O [P3221]; HSE06+D3 (remark: without LO-TO splitting); highest zone-center phonon frequency: 1055 cm-1
In2SSnTe2 [P3m1]; rev-vdW-DF2 (remark: without LO-TO splitting); highest zone-center phonon frequency: 166 cm-1
ZrSnTe4 (zirconium tin telluride) [P2/m]; r²SCAN+D3(BJ) (remark: without LO-TO splitting); highest zone-center phonon frequency: 199 cm-1
Zr-Nb-Al compound ZrNbAl4 [F-43m], biaxially strained by -0.5% in the (001) plane; GGA-PBEsol (remark: without LO-TO splitting); highest zone-center phonon frequency: 530 cm-1
CsRbH2S2 [Pm]; MACE-MPA-0 (machine-learned potential) (remark: without LO-TO splitting); highest zone-center phonon frequency: 2629 cm-1
NbCuAg [P63/mmc]; HSE (remark: without LO-TO splitting); highest zone-center phonon frequency: 231 cm-1
Sr2PdCuAs2 [P-6m2]; PET-MAD-S 1.6 (machine-learned potential) (remark: without LO-TO splitting); highest zone-center phonon frequency: 223 cm-1
AlNbO4 (aluminum niobium oxide) [I4_1md], applied [001]–[100] shear of +2.25%; MACE-MPA-0 (machine-learned potential) (remark: without LO-TO splitting); highest zone-center phonon frequency: 809 cm-1
Ba3MgO (barium magnesium oxide) [Pm-3m]; PET-OMAD-S (machine-learned potential) (remark: without LO-TO splitting); highest zone-center phonon frequency: 148 cm-1
Sr-Ag compound SrAg5 [P6/mmm], +3% (11-20) biaxial strain, out-of-plane dimension fixed; CHGNet 0.3.0 (machine-learned potential) (remark: without LO-TO splitting); highest zone-center phonon frequency: 138 cm-1
LaLuY2O6 (lanthanum lutetium yttrium oxide) [Pm], -0.5% uniaxial strain parallel to [100]; r²SCAN (remark: without LO-TO splitting); highest zone-center phonon frequency: 585 cm-1
RbIn2TlSe4 (rubidium indium thallium selenide) [P-6m2]; GGA-PBEsol (remark: without LO-TO splitting); highest zone-center phonon frequency: 201 cm-1